First-principles data

triclinic barium hexatitanate (No. 2), Sc-for-Ti substitution
functional: r2SCAN, against HSE06's band edges
position of the defect's donor level below E$_{CBM}$: 3.22 eV
acceptor level above the VBM: 1.09 eV
energy separation between the deepest defect level and the nearest band edge: 1.09 eV